Calculated properties

According to G0W0@r2SCAN, AlSbO4 (P-421m) (gap: G0W0, wavelength: 589, thickness: 500) has a calculated G0W0 band gap to which the spectrum is shifted of 2.38 eV and a bandgap calculated with G0W0 of 2.38 eV. According to G0W0@r2SCAN, LiLuMg12Se13S (P3m1, no. 156) (gap: G0W0, wavelength: 589, thickness: 500) has a calculated G0W0 band gap to which the spectrum is shifted of 1.59 eV and a bandgap calculated with G0W0 of 1.59 eV. According to G0W0@r2SCAN, Ca6NbO8 (Cmmm) (gap: G0W0, wavelength: 589, thickness: 500) has a calculated G0W0 band gap to which the spectrum is shifted of 1.93 eV and a bandgap calculated with G0W0 of 1.93 eV. At the G0W0@r2SCAN level, Sn16O31 (Fmm2, no. 42) (gap: G0W0, wavelength: 589, thickness: 500) shows a calculated G0W0 band gap to which the spectrum is shifted of 2.44 eV and a bandgap calculated with G0W0 of 2.44 eV.